Computed values

CoNi3Si4 in P21/m, (001) surface, 7.7 Å film by vdW-DF-cx → density of states within about 0.2 eV of the Fermi level 0.455 states/eV per atom
B2V3 in P4/mbm by DFT (r2SCAN) → density of states within about 0.2 eV of the Fermi level 0.331 states/eV per atom
MoS4Sn in Cm by DFT-LDA → density of states within about 0.2 eV of the Fermi level 0.347 states/eV per atom
TiW in Cmmm, (100)-oriented surface, 6.3-Å-thick slab by DFT-LDA → density of states within about 0.2 eV of the Fermi level 1.682 states/eV per atom
MoReS4 in C2/m, isolated sheet, thickness of 2 layers by DFT-LDA → density of states within about 0.2 eV of the Fermi level 0.455 states/eV per atom
Ru2Rh in Cmcm, (001) surface, 10.7 Å film by DFT (r2SCAN) → density of states within about 0.2 eV of the Fermi level 1.289 states/eV per atom
GeSiTi in C2/c, (001)-oriented surface, 4.3-Å-thick slab by DFT (PBE) → density of states within about 0.2 eV of the Fermi level 0.751 states/eV per atom
Al3Ru2, thin (001)-oriented layer, about 7 Å thick, with nickel in place of the outermost aluminum by DFT (PBE) → density of states within about 0.2 eV of the Fermi level 1.546 states/eV per atom, spin polarisation near the Fermi level -29.61 %, largest spin moment on one atom 0.627 μB